compound  symmetry  case  functional  remark  result
AuRhS2  P63/mmc  -  SevenNet-0 (machine-learned potential)  -  elastic constant C44 9.62 GPa; Poisson's ratio (Hill average) 0.413; longitudinal speed of sound in a polycrystal 3.910 km/s; transverse speed of sound in a polycrystal 1.508 km/s; elastic Debye temperature 186.7 K
Ge₃NiPt₂Zr₃  P3m1  ε_biax = -0.5% in the (11-20) plane  DSH+SOC  -  computed smallest direct gap 1.596 eV
Br₅IrTl₂  P4/mmm  -  PBEsol  -  energy of formation -0.59 eV/atom
UWN4  P4/mmm  -  r2SCAN  doubtful  energy of formation -0.56 eV/atom
YBrClI  P-1  -  HSE06  -  computed band gap 3.58 eV
Nb₂Ta₆Ti  P-3m1  -  PET-OMat-S (machine-learned potential)  -  shear modulus (Hill average) 28.29 GPa; Young's modulus (Hill average) 80.39 GPa; elastic constant C11 204.9 GPa; elastic constant C12 153.8 GPa; elastic constant C13 149.5 GPa; elastic constant C33 208.3 GPa
LaNi₂Sb₂  I4/mmm  -  HSE12  -  volume 20.1 Å³/atom
Rb4BeAsP  Cm  -  HSE06  -  energy of formation -0.42 eV/atom